{"compound": "Cd3Zn2SSe4", "space_group": "Cm", "method": "r2SCAN meta-GGA", "cell parameter a [angstrom]": 7.199, "cell parameter along the b axis [angstrom]": 4.156, "lattice parameter c [angstrom]": 17.31}
{"compound": "W2TiSi2C5", "space_group": "P3m1", "system": "Al_Si center (site 2 of 2), 1 of 8 replaced", "method": "r2SCAN meta-GGA", "cell parameter a [angstrom]": 3.163, "lattice parameter c [angstrom]": 13.86, "average nearest-neighbor distance at the 4-coordinate dopant site [angstrom]": 2.027, "lattice volume change on a per-atom basis [%]": 0.795}